With HSE06, we obtain for tetragonal MnFe2ZnN in P4/mmm, tetragonal a calculated electronic band gap of 0.00 eV.

With MACE-MPA-0 (machine-learned potential), we obtain for a tetragonal Gd2CoAl4Ge2(1 0 1) slab in I4/mmm, tetragonal (thickness t = 8.0 Å) a specific surface energy of 1.33 J m-2.